Compound; Space group; System; Functional; Calculated E_g,surf [eV]
Ag₂GeTe₃; Cmc2₁; (110) surface plane, terminated by GeTe₂ over Ag; r2SCAN+rVV10; 0.31